r2SCAN+rVV10 with HSE06 band edges gives barium at the gold position in Au3NbTe4 (P-43m) a (+/0) charge transition level above the VBM of 0.96 eV and a (+/0) charge transition level below the CBM of 0.62 eV.
r2SCAN with HSE06 band edges gives fluorine at the selenium position in sulvanite-type copper vanadium selenide a (+/0) charge transition level above the VBM of 0.62 eV, a (+/0) charge transition level below the CBM of 1.11 eV, a (0/-) charge transition level above the VBM of 1.26 eV and a (0/-) charge transition level below the CBM of 0.48 eV.
r²SCAN predicts that La3NS3(101) (Pnma) (S (out of LaS2) termination above LaS (out of LaS2) and La) has a specific surface energy of 0.60 J m-2.
HSE06 gives trigonal dilithium hexafluorozirconate(10-11) (F termination above F, from the bulk band edges) an ionization potential of 11.78 eV.
r²SCAN predicts that BaAuSeF(201) (Cmme) (Ba termination above Se, from the bulk band edges) has an ionization potential of 3.81 eV.
r²SCAN predicts that Rh2MoO6(110) (P4_2/mnm) (O (out of 3 O) termination above 2 O (out of 3 O) and Rh4Mo2O6) has a direction-averaged surface stress (tensile positive) of 1.0 N/m.
HSE06 predicts that migration of the gallium interstitial in ordered ferroelectric Hf0.5Zr0.5O2 (1+ charge state) has a migration barrier along [1 0 0] of 1.61 eV.
DD-RSH-CAM predicts that interstitial H in delafossite AgInO2 (R-3m) has a (+/0) charge transition level above the VBM of 2.30 eV and a (+/0) charge transition level below the CBM of 0.06 eV.
HSE06 gives chlorine at the oxygen position in magnesite (magnesium carbonate) a (+/0) charge transition level above the VBM of 4.67 eV, a (+/0) charge transition level below the CBM of 2.50 eV, a (0/-) charge transition level above the VBM of 5.56 eV and a (0/-) charge transition level below the CBM of 1.61 eV.
r²SCAN predicts that Mg5ZrPd6(011) (Immm) (half a layer of Mg termination above Pd, Mg, Pd, Mg, Pd and Zr) has a specific surface energy of 1.33 J m-2.
HSE06 predicts that phosphorus at the silicon position in YPS (P2_1/m) (2e Wyckoff site, (x, y, z) = (0.71, 0.25, 0.13)) has a (+/-) charge transition level above the VBM of 4.84 eV and a (+/-) charge transition level below the CBM of 2.23 eV.
r²SCAN predicts that the (311) surface of half-Heusler ErAuSn (F-43m) (ending in half a plane of Au over Er) has a work function Φ of 3.12 eV.